Computed values

Compound & Space group & Case & Theory & Remark & Result \\
\hline
CdHfN2 & R-3m & -1.6% biaxial strain in the (0001) plane & r²SCAN & - & energy relative to the unstrained cell 9.511 meV/atom; mean in-plane stress, positive in tension -7.679 GPa \\
GaAl$_3$P$_4$ & P3m1, No. 156 & at the lattice parameters of GaAl$_3$As$_4$ & GGA-PBEsol & without LO-TO splitting & highest zone-center phonon frequency 404 cm-1 \\
M-fergusonite LuNbO$_4$ & - & - & PBEsol0+SOC & - & calculated smallest direct gap 6.157 eV \\
BeAg2TiS4 & I-42m & -2% uniaxial strain along [100] & TPSSh & - & volume 20.3 Å³/atom \\
K$_2$CdSnBi$_2$ & P3m1, No. 156 & - & HSE & - & bulk modulus 18 GPa \\
K$_2$HgSiSe$_4$ & I-42m, No. 121 & - & GGA-PBEsol & - & lowest optical phonon at the zone centre (negative if imaginary) 37.04 cm⁻¹; mean electronic relative permittivity 5.998; long-wavelength refractive index (mean over directions) 2.449; birefringence (extraordinary less ordinary index) 0.488 \\
HfTa$_2$Pt$_2$S$_{10}$ & C2/m, No. 12 & ε$_{biax}$ = +0.75% in the (100) plane & r2SCAN+D3(BJ) & - & lattice constant a 12.99 Å; lattice constant b 3.505 Å; lattice constant c 13.36 Å; density 6.838 g/cm³; mean distance to the nearest neighbour 2.415 Å; shortest distance from Pt to its first shell of neighbours 2.377 Å \\
PdCoO$_2$ delafossite & - & ε$_{biax}$ = -1.6% in the (10-10) plane & r²SCAN & - & volume 10.0 Å³/atom \\
CuHg$_2$BS$_4$ & I-4, No. 82 & under uniaxial strain of +1.5% in the [100] direction, other dimensions fixed & GGA-PBEsol & - & lowest optical phonon at the zone centre (negative if imaginary) 35.34 cm⁻¹ \\
Sr$_2$TeH$_2$ & I4/mmm, No. 139 & - & r²SCAN & doubtful & mean electron effective mass 0.42 m_e \\
ZnHgSnGeP$_4$ & I-4, No. 82 & - & HSE & - & formation energy -0.15 eV/atom \\
Ba$_2$PbSnSe$_3$S & Pm, No. 6 & +1% axial strain in the [001] direction & GGA-PBEsol & - & energy relative to the unstrained cell 0.213 meV/atom; uniaxial stress, positive in tension 0.212 GPa \\
NbTiSi & I4/mmm & - & HSE & - & lowest optical phonon at the zone centre (negative if imaginary) 136.7 cm⁻¹ \\
Al$_2$Pd$_3$Zn & P4/mmm, No. 123 & at the lattice parameters of Mg$_2$Pd$_3$Zn & N12 & - & lowest optical phonon at the zone centre (negative if imaginary) 65.08 cm⁻¹ \\
NaLiSrSiO4 & I-4 & -3% biaxial strain in the (001) plane, other dimensions held & LDA & - & mean electronic relative permittivity 3.034; long-wavelength refractive index (mean over directions) 1.742; birefringence (extraordinary less ordinary index) 0.024 \\
ZrTa & P4/nmm, No. 129 & at the lattice parameters of ZrMo & HSE & - & calculated band gap 0.00 eV \\